DFT results

Hg4AuTe5 in Imm2, (010) surface by DFT-PBE → γ_surf 0.13 J/m^2